First-principles data

tetragonal STO, vanadium incorporated on the titanium sublattice, μ$_{tot}$(q = 0) = 1 μB, μ$_{tot}$(q = -1) = 2 μB / r2SCAN meta-GGA (remark: depends on the cell's size; may include a distortion of the host itself) / total mass-weighted distortion ΔQ (0/-1): 3.54 amu^½ Å / largest atom displacement on changing charge state, 0/-1: 0.16 Å
α-Al2O3 [R-3c], Ga on Al's site next to interstitial H, net spin 0 μB at charge +1 and 1 μB at charge 0, in a metastable form at charge +1 / r2SCAN meta-GGA (remark: one charge is never the lowest (negative U)) / total mass-weighted distortion ΔQ (+1/0): 2.22 amu^½ Å / largest atom displacement on changing charge state, +1/0: 1.03 Å